amorphous Ga-Zn oxide (Ga:Zn = 2:1), Zn atom (bonded to 4 O; 2.50 Å from the defect) at an O vacancy holding two H (charge +2; as one H on metal and a hydroxyl; the missing O was bonded to 3 Ga; nearest metals Ga at 1.6 Å, Ga at 2.0 Å, Ga at 2.3 Å, Zn at 3.1 Å and Ga at 3.2 Å) by r²SCAN (remark: not checked against measurements; a learned potential made the glass; without the cell's charged background, about 0.2 eV higher per unit of positive charge; with the core hole its sign may differ) => Zn 1s XPS binding energy shift (initial-state approximation) referenced to the mean of all Zn sites in the defect-free film 0.82 eV, Zn 1s binding energy shift without final-state effects, relative to the same atom in the absence of the defect 0.92 eV
amorphous phase of InGaZnO4 (3 K/ps quench), Zn atom (bonded to 4 O; 3.76 Å from the defect) at an O vacancy holding two H (charge +2; as one H on metal and a hydroxyl; the missing O was bonded to 1 In, 1 Ga and 2 Zn; nearest metals Ga at 1.9 Å, Zn at 2.1 Å, Zn at 2.5 Å, In at 2.6 Å and Ga at 3.5 Å) by r²SCAN (remark: not checked against measurements; a learned potential made the glass; includes a lasting rearrangement of the glass; without the cell's charged background, about 0.2 eV higher per unit of positive charge; with the core hole its sign may differ) => Zn 1s XPS binding energy shift (initial-state approximation) referenced to the mean of all Zn sites in the defect-free film 0.29 eV, Zn 1s binding energy shift without final-state effects, relative to the same atom in the absence of the defect 0.15 eV
amorphous multicomponent oxide with In, Ga and Zn cations in a mole ratio of 1:2:1, Zn atom (neighbours O at 1.92, 2.04 and 2.05 Å; H at 1.61 Å; nearest metal Ga at 3.00 Å; 1.61 Å from the defect) at interstitial H (charge -1; as H on metal; nearest metals Zn at 1.6 Å, In at 2.2 Å, Ga at 2.2 Å, Ga at 3.3 Å and Zn at 3.6 Å) by r²SCAN (remark: not checked against measurements; a learned potential made the glass; usually not the lowest form at this charge; includes a lasting rearrangement of the glass; without the cell's charged background, about 0.2 eV higher per unit of positive charge; with the core hole its sign may differ) => Zn 1s XPS binding energy shift (initial-state approximation) referenced to the mean of all Zn sites in the defect-free film 0.28 eV, Zn 1s binding energy shift without final-state effects, relative to the same atom in the absence of the defect 0.58 eV
a-In-Zn-O (cation ratio In:Zn = 1:1), Zn atom (bonded to 4 O; 3.55 Å from the defect) at interstitial H (charge +1; as a hydroxyl; nearest metals Zn at 2.4 Å, In at 2.5 Å, Zn at 2.6 Å, In at 2.6 Å and In at 2.7 Å) by r²SCAN (remark: not checked against measurements; a learned potential made the glass; without the cell's charged background, about 0.2 eV higher per unit of positive charge; with the core hole its sign may differ) => Zn 1s XPS binding energy shift (initial-state approximation) referenced to the mean of all Zn sites in the defect-free film -0.03 eV, Zn 1s binding energy shift without final-state effects, relative to the same atom in the absence of the defect -0.09 eV
a-In-Zn-O (cation ratio In:Zn = 1:3), Zn atom (bonded to 4 O; to 3 O without the defect; 2.53 Å from the defect) at interstitial H (charge -1; as a hydroxyl; nearest metals Zn at 2.2 Å, In at 2.4 Å, Zn at 2.5 Å, In at 2.6 Å and Zn at 2.6 Å) by r²SCAN (remark: not checked against measurements; a learned potential made the glass; it may ionize in a larger cell; metals trap two of the electrons, and in HSE06 such forms are almost never as stable as charge +1; includes a lasting rearrangement of the glass; without the cell's charged background, about 0.2 eV higher per unit of positive charge; with the core hole its sign may differ) => Zn 1s XPS binding energy shift (initial-state approximation) referenced to the mean of all Zn sites in the defect-free film 0.25 eV, Zn 1s binding energy shift without final-state effects, relative to the same atom in the absence of the defect -0.17 eV
a-In-Zn-O (cation ratio In:Zn = 1:2), Zn atom (with a share of the trapped electrons; neighbours O at 1.86, 1.87 and 1.95 Å; nearest metal Zn at 3.09 Å; 2.55 Å from the defect) at an O vacancy (charge 0; the missing O was bonded to 1 In and 3 Zn; nearest metals In at 1.3 Å, Zn at 1.7 Å, Zn at 2.4 Å, Zn at 2.6 Å and Zn at 3.5 Å) by r²SCAN (remark: not checked against measurements; a learned potential made the glass; with the core hole its sign may differ) => Zn 1s XPS binding energy shift (initial-state approximation) referenced to the mean of all Zn sites in the defect-free film 0.44 eV, Zn 1s binding energy shift without final-state effects, relative to the same atom in the absence of the defect 0.53 eV
amorphous multicomponent oxide with In, Ga and Zn cations in a mole ratio of 3:1:1, Zn atom (bonded to 4 O; 3.37 Å from the defect) at an O vacancy holding one H (charge -1; as H on metal; the missing O was bonded to 3 In; nearest metals In at 1.8 Å, In at 1.9 Å, In at 2.1 Å, Ga at 3.5 Å and In at 3.7 Å) by r²SCAN (remark: not checked against measurements; a learned potential made the glass; it may ionize in a larger cell; metals trap two of the electrons, and in HSE06 such forms are almost never as stable as charge +1; without the cell's charged background, about 0.2 eV higher per unit of positive charge; with the core hole its sign may differ) => Zn 1s XPS binding energy shift (initial-state approximation) referenced to the mean of all Zn sites in the defect-free film 0.26 eV, Zn 1s binding energy shift without final-state effects, relative to the same atom in the absence of the defect -0.04 eV
a-Ga-Zn-O (cation ratio Ga:Zn = 1:5), Zn atom (bonded to 4 O; 3.73 Å from the defect) at an O vacancy (charge +2; the missing O was bonded to 1 Ga and 3 Zn; nearest metals Zn at 2.3 Å, Zn at 2.4 Å, Ga at 2.7 Å, Zn at 2.7 Å and Zn at 3.2 Å) by r²SCAN (remark: not checked against measurements; a learned potential made the glass; without the cell's charged background, about 0.2 eV higher per unit of positive charge; with the core hole its sign may differ) => Zn 1s XPS binding energy shift (initial-state approximation) referenced to the mean of all Zn sites in the defect-free film 0.35 eV, Zn 1s binding energy shift without final-state effects, relative to the same atom in the absence of the defect 0.24 eV